Calculated properties

Task: estimate the HSE result for Ti substituting for Al (next to 2 As and 2 P) in Al3PAs2 [Imm2] (1 in 15) (remark: doubtful).
Answer: calculated largest gap near E_F 1.792 eV

Q: What does HSE06+D3(BJ) give for niobium-site ruthenium (RuNb) in 2H-niobium(IV) selenide [#194] (1 of 8 replaced)?
A: The DOS spin polarization near E_F is -70.01 %, the total spin moment per cell is 4.955 Bohr magnetons and the largest single-site spin moment (m_max) is 0.725 Bohr magnetons.

Q: What does HSE12s give for RaNa2SiS4 [#121]?
A: The lowest photon energy hν with α ≥ 10 μm⁻¹ is 5.027 eV, the reflectance R at λ = 589 nm is 13.35 %, the refractive index at 589 nm is 2.152, the extinction coefficient k at 589 nm is 0.000, the refractive index at 193 nm is 2.617 and the extinction coefficient k at 193 nm is 1.433.

Task: estimate the r²SCAN+rVV10 result for the (010) surface of CsVSSe2 [#2] (19.7 Å thin film) (remark: doubtful: it includes the strain energy of another functional's geometry).
Answer: surface formation energy 0.4 J/m2

Q: What does r²SCAN give for Ir7SbSi10 [#1] (two widely spaced dopants) (remark: doubtful: the reference from which the result counts may be unsound)?
A: The energy change ΔE on forming the pair from isolated defects is -0.770 eV.

Task: estimate the HSE result for the (101) surface of Ga6Sn [P4/nbm] (9.4 Å film) (remark: doubtful: it includes the strain energy of another functional's geometry).
Answer: surface formation energy 0.5 J/m2

Task: estimate the MS-B86bl result for a neutral interstitial oxygen atom (O_i) in HfZrTaS6 [#149] (27-atom host supercell, chemical potentials taken from the elemental phases) (remark: doubtful: it includes the strain energy of another functional's geometry).
Answer: defect formation energy -1.1 eV

Q: What does SOGGA give for LaScIn [P4/nmm]?
A: The D(E) averaged from about 0.4 eV below to about 0.4 eV above E_F is 1.247 states/eV per atom.

Q: What does HISS give for a freestanding sheet of Bi3SbS2Te4 [#6] (2 monolayers) (remark: doubtful)?
A: The ionization potential (IP) is 5.1 eV.

Q: What does GGA-PBEsol give for TaW2Mo4 [#107] (remark: without LO-TO splitting)?
A: The highest optical phonon frequency at Γ is 266 1/cm.

Q: What does HISS give for the (010) surface of Cs2CaClI3 [#71] (12.1 Å thin film)?
A: The EA is 1.4 eV.

Q: What does r²SCANh give for phosphorus-site arsenic (AsP) in cobalt(III) phosphate [#62] (x_As = 12.5%) (remark: not the ground state)?
A: The calculated largest gap near E_F is 2.009 eV, the calculated gap between the highest occupied and lowest unoccupied levels is 2.009 eV, the total spin moment per cell is 32 Bohr magnetons and the largest single-site spin moment (m_max) is 3.181 Bohr magnetons.

Q: What does HSE give for the (110) surface of BaCoTaO5 [C2/c] (10.6 Å film)?
A: The magnetic moment per atom is 0.5 μ_B/atom.

Q: What does GGA-PBEsol give for a neutral copper vacancy (VCu) in NbCo4Cu [#216] (24 atoms per supercell)?
A: The D(E) averaged from about 0.4 eV below to about 0.4 eV above E_F is 1.293 states/eV per atom, the DOS spin polarization near E_F is -44.93 % and the largest single-site spin moment (m_max) is 0.843 Bohr magnetons.

Task: estimate the MS1 result for nitrogen-site carbon (CN) (3-fold site) in Hf3N2O3 [#36] (1 of 8 replaced) (remark: doubtful: it includes the strain energy of another functional's geometry).
Answer: energy of substitution 4.5 eV

Task: estimate the BEEF-vdW result for the (311) surface of fluorite-type platinum dialuminide [#225] (14.2 Å thin film).
Answer: calculated energy gap 0.0 eV
As measured, bulk PtAl2 (Fm-3m) has a band gap of 0 eV (a metal, no gap).

Task: estimate the GGA-PBEsol result for the (111) surface of Ti6Ga2C [#225] (9.4 Å thin film).
Answer: D(E) averaged from about 0.2 eV below to about 0.2 eV above E_F 1.269 states/eV per atom, DOS spin polarization near E_F 17.97 % and largest single-site spin moment (m_max) 0.420 Bohr magnetons

Q: What does r²SCAN give for CaIn2PbBr6 [#146]?
A: The harmonic mean of the directional hole effective masses is 2.516 m_0, the G_Hill is 5.13 GPa, the isotropic Young's modulus in the Voigt–Reuss–Hill (VRH) scheme is 14.09 GPa, the elastic stiffness c11 is 29.20 GPa, the elastic stiffness c12 is 20.97 GPa and the elastic stiffness c13 is 14.89 GPa.

Task: estimate the r²SCAN result for B19 TiPd [#51].
Answer: D(E) averaged from about 0.4 eV below to about 0.4 eV above E_F 1.075 states/eV per atom

Task: estimate the GGA-PBEsol result for the (11-20) surface of YHfN2 [#166] (9.8 Å thin film) (remark: doubtful).
Answer: D(E) averaged from about 0.2 eV below to about 0.2 eV above E_F 0.430 states/eV per atom

Q: What does r²SCAN give for Pd3PtCd2 [#123]?
A: The calculated energy gap is 0.0 eV.

Task: estimate the r²SCAN result for Pd8Se7S [#1].
Answer: volumetric mass density 7.565 g cm⁻³, mean nearest-neighbour distance 2.418 Å, unit cell dimension a 6.728 Å, lattice parameter b 6.771 Å, c lattice constant 6.920 Å and average distance between Se and its 4 nearest neighbours 2.461 Å

Q: What does PBEsol+DMFT give for Pd substituting for Al in FeAl [Pm-3m] (1 in 16)?
A: The largest lasting magnetic moment of any d shell in the paramagnetic regime is 0.625 Bohr magnetons and the maximum instantaneous local moment of a d shell is 1.786 Bohr magnetons.

Task: estimate the GGA-PBEsol result for the (010) surface of IrTe5 [#12] (8.1 Å thin film).
Answer: calculated energy gap 0.0 eV

Task: estimate the HISS result for the (110) surface of RbNa2Bi [#225] (16.9 Å thin film).
Answer: EA 2.5 eV

Task: estimate the HSE12s result for the (10-10) surface of PtCu2 [P-3m1] (11.6 Å film).
Answer: calculated energy gap 0.0 eV

Task: estimate the r²SCAN result for Rb4ZnCdPbSn [#8].
Answer: v_t (polycrystal) 1.232 km s⁻¹ and θ_D^el 118.6 K

Q: What does GGA-PBEsol give for Ti4NiCu [#123]?
A: The average volume per atom is 14 A^3/atom.

Q: What does HSE give for the (10-10) surface of La2AsTe [#166] (11.4 Å thin film)?
A: The D(E) averaged from about 0.2 eV below to about 0.2 eV above E_F is 0.407 states/eV per atom.

Q: What does GGA-PBEsol give for Ga7BAs4Sb4 [#38]?
A: The bulk modulus is 63 GPa.

Task: estimate the r²SCAN result for the (100) surface of Fe4Pt2Pd3 [#12] (16.0 Å thin film).
Answer: mean nearest-neighbour distance 2.601 Å, height difference between the highest and lowest nuclei in the film 14.89 Å and shortest interatomic distance d_min 2.518 Å

Task: estimate the r²SCAN+rVV10 result for MoSn4S10 [#12].
Answer: mean spacing of neighbouring layers 5.820 Å